At the optB88-vdW//rev-vdW-DF2 level, the reaction Al(CH3)2* + MoF6* → Al(CH3)2F* + MoF5* on Mo(110) (remark: this method puts whole depositions too far uphill; an adsorbed state has a lower form, perhaps behind a barrier; a pose with a barely broken bond is lower) shows a reaction energy at infinite separation of the adsorbed species of -2.25 eV.
According to RPBE//rev-vdW-DF2, CH3CH2CHC* → CH3CHCHC* + H* on Ru(0001) (remark: not checked against measurements) has a reaction energy at infinite separation of the adsorbed species of 0.07 eV.